First-principles data

formula	space group	system	method	remark	result
CdSn3Se4	#166	neutral selenium on the tin site (SeSn) (site 2 of 2), 32-atom cell	HISS	-	theoretical widest gap near the Fermi level 0.389 eV; theoretical gap between filled and empty levels 0.389 eV
Pd4GeSe8	R-3m	neutral H interstitial, 26-atom cell	vdW-DF-C09	-	density of states within about 0.4 eV of the Fermi level 0.431 states/eV per atom
Sn3GeO8	#8	neutral germanium on the tin site (GeSn) (site 3 of 3), 36-atom cell, from the pure elements	HSE	-	formation energy 0.20 eV
Sr2SnPbH12	#148	-	HSE03	doubtful: it includes the strain energy of another functional's geometry	energy of mixing from SrPbH6 and SrSnH6 in the R-3 structure 0.890 meV/atom
InGaAs2	#122	(110) facet, 12.5 Å film	HSE	-	mean distance to the nearest neighbour 2.496 Å; distance between the film's outermost nuclei 11.13 Å; shortest distance between two atoms 2.424 Å
YGe2TaO8	#82	neutral germanium vacancy (VGe) (site 2 of 2), 24-atom cell	vdW-DF-cx	-	net spin moment of the cell 4 μB; largest spin moment on one atom 0.738 μB
K2AgAuS2	#12	(010) facet, 6.3 Å film	r²SCAN	-	ionization energy 4.91 eV
AgCu9	#83	-	r²SCAN	-	volume 12.0 Å³/atom
Rh2Al5	#194	molybdenum incorporated on the rhodium sublattice (MoRh) (12-fold site), 1 in 8	vdW-DF2	-	density of states within about 0.4 eV of the Fermi level 0.323 states/eV per atom
Ti2Sn2S5Se3	#8	phosphorus incorporated on the sulfur sublattice (PS) (site 3 of 4), 1 in 10	HSE	-	theoretical widest gap near the Fermi level 0.202 eV; theoretical gap between filled and empty levels 0.000 eV
Ti2Ag5	#139	-	GGA-PBEsol	without LO-TO splitting	highest zone-center phonon frequency 301 cm-1
AsSe2	#12	sheet, 5 layers	HSE12s	-	theoretical smallest direct gap 1.684 eV
Co8Ga	I4/mmm	-	GGA-PBEsol	-	bulk modulus 225 GPa
NiAuIn4	#123	(101) facet, 11.0 Å film	r²SCAN	-	work function 4.11 eV
Sr3V2O8	R-3m	Mo substituting for V, 1 in 4	r²SCAN	doubtful: two programs disagree under PBEsol	largest spin moment on one atom 0.678 μB
Mg2Rh4SnGe	P4/mmm	-	r²SCAN+SOC	-	density of states within about 0.4 eV of the Fermi level 0.429 states/eV per atom